First-principles data

Within SevenNet-l3i5 (machine-learned potential), monoclinic AuAsO2 in No. 11 (+1.6% biaxial strain in the (001) plane, other dimensions held) (remark: doubtful: it relaxed to a cell whose proportions differ from the given one's by over 8%) is found to have a strain energy per atom of 2.081 meV per atom and an average in-plane normal stress (+ tensile, − compressive) of 1.196 GPa.

4H-SiC (-3.6% biaxial strain in the (0001) plane) was studied in SCAN+rVV10 (remark: doubtful: the cell isn't fully relaxed), where its strain energy per atom equals 57.84 meV per atom and its average in-plane normal stress (+ tensile, − compressive) equals -26.27 GPa.

rhombohedral SnHfO3 in No. 160 (-1.5% biaxial strain in the (0001) plane) was studied in LAK, where its strain energy per atom equals 6.843 meV per atom and its average in-plane normal stress (+ tensile, − compressive) equals -4.785 GPa.

Within PET-OMat-S (machine-learned potential), Cu3AsS4 in P-43m (-2% uniaxial strain along [110]) is found to have a strain energy per atom of 1.991 meV per atom and a uniaxial stress σ (positive in tension) of -1.636 GPa.

Within mBEEF, rhombohedral MgZnO2 in No. 166 (+1.8% shear strain between [0001] and [11-20]) is found to have a strain energy per atom of 0.885 meV per atom and a shear stress σ_s of 1.639 GPa.

Within r2SCAN, tetragonal Al5P2As3 in No. 119 (+2% biaxial strain in the (110) plane, other dimensions held) is found to have a strain energy per atom of 9.683 meV per atom and an average in-plane normal stress (+ tensile, − compressive) of 3.397 GPa.

Within LDA, cubic Ca3PBr3 in No. 221 (-1% uniaxial strain along [001]) is found to have a strain energy per atom of 0.919 meV per atom and a uniaxial stress σ (positive in tension) of -1.129 GPa.

rock-salt CdS in No. 225 (-1% uniaxial strain along [111]) was studied in PBEsol+D3(BJ), where its strain energy per atom equals 0.610 meV per atom and its uniaxial stress σ (positive in tension) equals -0.915 GPa.